Calculated properties

| crystal | case | method | remark | result |
|---|---|---|---|---|
| p(2×2)-reconstructed Si(100) (initially bare, buckled dimers) after an uptake of 13.5 F atoms nm⁻² | one impact of a neutral 25 eV He atom, normal incidence, impact parameters 0.72 Å to F (1.0 Å above the surface) and 1.81 Å to Si (0.2 Å below), slab at 0 K, depth measured from the topmost host atom, positive inward | r²SCAN molecular dynamics | one trajectory, not a mean | instantaneous projectile kinetic energy (t = 0.4 fs) 24.99 eV; instantaneous projectile kinetic energy (t = 2.2 fs) 24.92 eV; instantaneous projectile kinetic energy (t = 4.1 fs) 23.99 eV; instantaneous projectile kinetic energy (t = 6 fs) 17.84 eV; instantaneous projectile kinetic energy (t = 8.6 fs) 16.60 eV; instantaneous projectile kinetic energy (t = 10.8 fs) 20.24 eV |
| amorphous SiO2 with 1.4 free OH per nm² | one impact of a neutral 5 eV F atom, incident along the normal, on a line that passes 0.34 Å from O 0.6 Å below the top and 1.46 Å from Si 1.2 Å below the top, slab at 0 K, depths below the host's highest atom, negative above it | r²SCAN molecular dynamics | the total energy wasn't well conserved; one trajectory, not a mean; a learned potential made the glass | instantaneous projectile kinetic energy (t = 87.7 fs) 0.25 eV; instantaneous projectile kinetic energy (t = 120.3 fs) 0.31 eV; instantaneous projectile kinetic energy (t = 160.6 fs) 0.09 eV; instantaneous projectile kinetic energy (t = 199.6 fs) 0.42 eV |